Crystal & Space group & System & Functional & Remark & Result \\
\hline
AgIn3As2Te2 & #115 & shear strain of +1.5% between the [001] and [100] directions & DFT-r2SCAN & doubtful: the gap is so narrow that the bands may be crossed or inverted & calculated band gap Eg 0.03 eV \\
Sc2Fe2CSn2 & C2/m & no spin & DFT-PBEsol & - & electronic DOS in a window of about ±0.4 eV centered on the Fermi energy 0.820 states/eV per atom; energy difference E − E(FM start) 26.54 meV per Fe atom \\
KRb2Ag3O6 & C2/m & C2/m order with 33% unlike pairs & vdW-DF-cx & doubtful: it includes the strain energy of another functional's geometry & ΔHf -0.79 eV atom⁻¹ \\
Ru2Co2Ni5 & #12 & - & BEEF-vdW & - & calculated band gap Eg 0.00 eV \\
BaCoO2 & Cmme & -1.5% biaxial strain in the (010) plane & rigid-ion Morse (force field) & - & energy relative to the unstrained structure 4.708 meV/atom; half-trace of the in-plane stress tensor (compression negative) -3.433 GPa \\
Sn3SSe3Te2 & #156 & ordered, space group P3m1, 25% unlike pairs & r²SCAN+D3(BJ) & - & average volume per atom 27.7 Å³ per atom \\
Sn3Zn2Te5 & R-3m & at 6 GPa & DFT-PBEsol & - & average volume per atom 25.0 Å³ per atom \\
Hf3Zr2O10 & R-3m & - & DFT-PBEsol & - & hole conductivity effective mass (directional harmonic mean) 0.706 m₀ \\
NbW2S3Te2Se & #8 & - & r²SCAN+D3(BJ) & - & electronic DOS in a window of about ±0.2 eV centered on the Fermi energy 0.345 states/eV per atom \\
V4Cr & #166 & uniaxial [0001] strain of -1% & DFT-r2SCAN & - & a-axis lattice constant 4.178 Å; lattice parameter c 12.71 Å; mass density 6.632 g/cc; mean nearest-neighbor separation 2.495 Å; shortest V–neighbor distance in the first coordination shell 2.464 Å; longest V bond length in the first coordination shell 2.929 Å \\
ordered Al0.8Ga0.2Sb & #82 & - & DFT-PBEsol & - & vt (polycrystal) 2.555 km/s; ΘD (elastic) 274.9 K \\
Cr2C & Fddd & - & DFT-r2SCAN & - & electronic DOS in a window of about ±0.4 eV centered on the Fermi energy 0.740 states/eV per atom \\
Nb2GaC MAX phase & P63/mmc & +1% uniaxial strain along [0001] & DFT-HSE06 & - & calculated band gap Eg 0.00 eV \\
NbPt6Ga & #123 & - & DFT-r2SCAN & - & average volume per atom 15.4 Å³ per atom \\
Ca3Sn2O7 & I4/mmm & on the lattice of Ca3V2O7 & OFR2 & - & calculated Eg^dir 5.086 eV \\
ordered Hf0.75Zr0.25S2 & #12 & - & PET-OMat-S+D3(BJ) (machine-learned potential) & - & E − E(R-3m ordering) -0.005 meV/atom \\